First-principles data

Compound; Symmetry; Case; Method; Closest titanium–antimony distance, charge state +1 [Å]; off-center displacement of Ti (charge state +1) [Å]; Closest titanium–antimony distance, charge state 0 [Å]; off-center displacement of Ti (charge state 0) [Å]; Closest titanium–antimony distance, charge state -1 [Å]; off-center displacement of Ti (charge state -1) [Å]
GaAlSb2; P-4m2; Ti on Al's site, an ordered alloy; r2SCAN+rVV10; 2.68; 0.04; 2.71; 0.04; 2.72; 0.02